DFT results

compound & symmetry & system & functional & mean surface energy [J/m²] & mean tensile surface stress averaged over directions [N/m] \\
\hline
BaPtAsO6 & P312 & (10-10) surface, ending in half a plane of BaO2 over Pt and, on the other side, ending in half a plane of BaO2 over As & r2SCAN meta-GGA & 1.01 & -0.1 \\
hexagonal intermetallic CoRu$_{7}$(0001) surface & P-6m2, no. 187 & terminated by 4 Ru, with CoRu$_{3}$ beneath and, on the other side, CoRu$_{3}$-terminated, with 4 Ru beneath & r2SCAN meta-GGA & 2.69 & 3.3 \\